hexagonal perovskite Ba5Ta4O15 | DD-r²SCANH with spin-orbit coupling | calculated band gap 5.31 eV [experiment: band gap 3.9 eV (layered perovskite type, powder)]
TiAsTe [Immm], (010) surface | r²SCAN | surface energy 0.49 J/m2
SrCaGe [Pnma], interstitial Li | a hydrogen-like model (on r²SCAN+rVV10's band mass) (remark: a hydrogen-like estimate) | defect's donor level, below the conduction-band bottom 0.01 eV | defect's deepest level, from the nearer band edge 0.01 eV
Co4Ni12Si31 [R3m, No. 160], without spin polarization | r²SCAN | volume 13.0 Å³/atom